Calculated properties

According to HSE06@PBE, the (001) surface of ordered Ge0.4Si0.6 (C2/m, no. 12) (H-terminated 10.6 Å slab) has an E_vac − E_VBM of 5.14 eV.

According to AM05, ordered Hf0.25Zr0.75O2 (P1, no. 1) (remark: doubtful: it includes the strain energy of another functional's geometry) has an E_f of -3.50 eV/atom.

According to HSE06@PBE, a sheet of InGaSe2 (R3m) (2 layers) (remark: doubtful) has an electron affinity (EA) of 4.11 eV.

According to GGA-PBE, the (11-20) surface of CNNbV (P3m1, no. 156) (film thickness 7.3 Å) has a density of states N(E) averaged over approximately EF ± 0.2 eV of 0.817 states/eV per atom.

According to optB86b-vdW, Na2TaNbO6 (P4/m) has a theoretical E_gap of 1.93 eV.

According to GGA-PBE, epsilon-NTa (P-62m, no. 189) has an a-axis length of 5.230 Å, a cell length c of 2.924 Å, a ρ of 14.02 g/cm^3, an average nearest-neighbor distance ⟨dNN⟩ of 2.094 Å and a smallest interatomic separation of 2.053 Å. In experiments on it, a = 5.191, c = 2.906 Å (ε, hexagonal) and the density is 13800 kg/m³, or 13.8 g/cm³ (ε, hexagonal).

At the r²SCAN level, a (10-10) film of ZnS (about 13 Å thick, with O for the outermost S) shows an E_vac − E_VBM of 5.80 eV.

According to r²SCAN+SOC, a Bi atom occupying a Sn lattice site (next to 4 Ge) in ordered Sn0.25Ge0.625Si0.125 (R3m, no. 160) (with 12.5% bismuth) has a density of states N(E) averaged over approximately EF ± 0.4 eV of 0.117 states/eV per atom.

According to r²SCAN, the (001) surface of CrB-type CaSi (Cmcm) (5.8 Å film) has a density of states N(E) averaged over approximately EF ± 0.2 eV of 1.072 states/eV per atom.

According to SevenNet-l3i5 (machine-learned potential), a Si atom occupying an Al lattice site in AlGa2Sb3 (P3m1, no. 156) (1 in every 4 substituted) has a substitution energy E_sub of 0.85 eV.

According to GGA-PBE, the (110) surface of CuP2 (P21/c, no. 14) (film thickness 10.6 Å) (remark: doubtful: it includes the strain energy of another functional's geometry) has a surface energy of 0.75 J m-2.

At the HSE level, the (110) surface of BaBiClSr (P4/mmm, no. 123) (film thickness 13.2 Å) shows an electron affinity (EA) of 2.75 eV.